At the r²SCAN molecular dynamics level, the recoil ejection of SO2 from the surface of monolayer of MoS2, then modified (S replaced by 2 O: 2.9 per nm²) (kick along the outward normal to the group SO2 as a whole with ligands that it shared with its neighbours, which has 1 S-O and 1 O-Mo bonds to the surface and whose S lies 0.87 Å below the highest atom, 1.40 nm² cell at 0 K, one trajectory after a recoil of 2.577 eV) (remark: may be off, as the trajectory didn't conserve energy well) shows a SO2 center-of-mass kinetic energy along the surface normal at 20.04 fs of 1.83 eV, a SO2 center-of-mass kinetic energy along the surface normal at 44.04 fs of 1.02 eV, a SO2 center-of-mass kinetic energy along the surface normal at 80.04 fs of 0.40 eV, a SO2 center-of-mass kinetic energy along the surface normal at 266.04 fs of 0.11 eV, a SO2 center-of-mass kinetic energy along the surface normal at 401.03 fs of 0.28 eV and a SO2 center-of-mass kinetic energy along the surface normal at 452.03 fs of 0.36 eV.